{"compound": "LaBO3 (lanthanum orthoborate)", "space_group": "#167", "method": "r2SCAN+rVV10", "E_form [eV atom⁻¹]": -3.3}
{"compound": "Ba3IrC", "space_group": "#63", "method": "r2SCAN+rVV10", "E_form [eV atom⁻¹]": -0.1}
{"compound": "NpAu2In", "space_group": "#225", "method": "DFT (r2SCAN)", "E_form [eV atom⁻¹]": -0.6}
{"compound": "Al2V2Re2O15", "space_group": "R32", "method": "DFT (r2SCAN)", "E_form [eV atom⁻¹]": -2.4}